Calculated properties

PBEsol gives YRu2GaSi in I4mm, No. 107 a near-Fermi-level density of states (DOS, window half-width ≈ 0.2 eV) of 0.525 states/eV per atom, a G_VRH of 47.08 GPa, a Hill Young's modulus EH of 127.3 GPa, a c11 of 216.1 GPa, a c12 of 89.65 GPa and a c13 of 124.2 GPa.
HSE06 gives MoInOCl4 in C2 (remark: doubtful: it includes the strain energy of another functional's geometry) a ΔEf of -1.16 eV/atom.
HISS+SOC gives Na2Ca2SbBi in P4mm, No. 99 an average electron effective mass of 0.42 mₑ.
r2SCAN predicts that Ta2Mo in P4/mmm, No. 123 has a room-temperature resistivity of 12.2 micro-ohm cm.
HSE03 gives spinel ZnGa2O4 in Fd-3m, No. 227 a calculated smallest valence-to-conduction band gap at the same k-point of 4.348 eV.
RPA@r2SCAN predicts that TaRh in Cmcm, No. 63 (remark: doubtful: it includes the strain energy of another functional's geometry) has a ΔE relative to P4/mmm of 19.22 meV atom⁻¹.
r2SCAN gives RuCuSn in P4/nmm, No. 129 a lowest optical-branch frequency at the BZ center (negative for an imaginary mode) of 72.86 cm⁻¹.
HSE06 gives PbHgSeTe in P3m1, No. 156 a calculated smallest valence-to-conduction band gap at the same k-point of 0.241 eV.
r2SCAN gives TiRuAl2 in F-43m, No. 216 a mean atomic volume of 14.3 Å3/atom.
PBEsol predicts that LuYTl2Te3S in Pm has a lowest optical-branch frequency at the BZ center (negative for an imaginary mode) of 25.49 cm⁻¹.
HSE06 gives ordered In0.25Al0.75Sb in P3m1, No. 156 (+1% biaxial strain in the (11-20) plane) a cell parameter a of 4.440 Å, a unit cell dimension c of 14.70 Å, a mass density of 4.554 g/cc, a mean NN distance of 2.706 Å, a shortest In–neighbor distance in the first coordination shell of 2.776 Å and a distance from indium to the furthest atom in its first coordination sphere of 2.849 Å.
LDA gives Y3Ga in Pm-3m, No. 221 a ΔEf of -0.29 eV/atom.
PET-MAD-S 1.6 (machine-learned potential) predicts that Cu3AlS4 in I-42m, No. 121 (+2.25% uniaxial strain along [001]) has a mean atomic volume of 17.9 Å3/atom.
HSE06 predicts that ordered CdS0.4Se0.6 in R3m, No. 160 (-0.5% biaxial strain in the (0001) plane) (remark: without LO-TO splitting) has a top zone-centre optical mode of 291 cm⁻¹.
r2SCAN+rVV10 gives Mn3Fe2RuNi3Ga3 in Imm2, No. 44 a ΔEf of -0.24 eV/atom.
PBEsol predicts that ordered Cs0.5K0.5Na0.25Li0.75Te in Fmm2, No. 42 has a longitudinal wave speed cL in a polycrystal of 2.774 km s⁻¹, a S-wave velocity of the polycrystalline material of 1.536 km s⁻¹ and a Debye temperature from elastic constants of 158.4 K.